Computed values

crystal  space group  method  remark  result
TiVMoAl  F-43m  DFT-HSE06  -  calculated band gap 0.00 eV
Hf2ZrTaN  #123  DFT-r2SCAN  -  formation enthalpy -0.75 eV per atom
Sr2Fe(PO4)3  #15  r²SCAN+U  -  C11 116 GPa; C12 42.3 GPa; C13 23.6 GPa; C22 124 GPa; C23 49.0 GPa; C33 140 GPa
YRh5P2  #71  DFT-r2SCAN  -  unscreened Drude plasma energy 3.60 eV; unscreened plasma energy (minimum over polarisation directions) 3.29 eV; lowest plasmon energy 17.41 eV; plasmonic quality factor −ε_1/ε_2 at 633 nm 0.13; solar absorptance of an opaque sample 41 %; visible light transmittance of a 10 nm film 22 %
V4SiC3  #194  DFT-r2SCAN  -  lightness (L*) 75; a* 1; CIELAB b* (+ yellow, − blue) 0.00; CIE 1976 a,b chroma 1
SrGa2H2  #164  DFT-r2SCAN  -  C11 140 GPa; C12 25.9 GPa; C13 18.0 GPa; C33 73.6 GPa; C44 45.1 GPa; C14 -12.7 GPa
AlB  #160  DFT-r2SCAN  metallic, and in good metals electrons carry most of the heat  electronic contribution to the thermal conductivity (WF law, PBEsol, 300 K) 100 W/mK; B/G 1.67; longitudinal speed of sound 9.35 km s⁻¹; S-wave velocity V_S 5.39 km s⁻¹; average sound velocity 5.99 km s⁻¹; Debye characteristic temperature 799 K; κ_min 2.3 W/mK
K3NaVCl6  R-3c  r²SCAN+U+rVV10 shifted to the HSE06 gap  -  photon energy hν at the 1 per micron onset of direct absorption 4.52 eV; calculated absorption onset relative to the band gap 0.07 eV; photon energy hν at the 10 per micron onset of direct absorption 6.86 eV; 589 nm absorption coefficient due to k-conserving transitions 0.00 per μm; limiting efficiency of a 0.5-micrometre-thick solar cell based on the direct absorption spectrum 0.0 %
AgGaSn3  #12  DFT-r2SCAN  -  Ag 4d PDOS at E_F (states/eV/Ag atom) 0.079; Ga 4s PDOS at E_F (states/eV/Ga atom) 0.078; Ga 4p PDOS at E_F (states/eV/Ga atom) 0.29; Sn 5s PDOS at E_F (states/eV/Sn atom) 0.076; Sn 5p PDOS at E_F (states/eV/Sn atom) 0.33
sarcopside-type Co3(PO4)2  -  r²SCAN+U  -  C11 169 GPa; C12 62.9 GPa; C13 78.8 GPa; C22 207 GPa; C23 78.3 GPa; C33 154 GPa
AgBi2F8  #12  r²SCAN shifted to the HSE06 gap  -  n_∞ 1.99; optical permittivity ε_opt 3.96; refractive index n (λ = 589 nm) 2.09; birefringence Δn at long wavelengths 0.497; refractive-index anisotropy at 589 nm 0.677; photon energy hν at the 1 per micron onset of direct absorption 1.92 eV
Ba2MgFeO6  Fm-3m  r²SCAN+U  -  normalized volume derivative of the magnetic moment, (V/M)(dM/dV) 0.37; bulk modulus of elasticity 125 GPa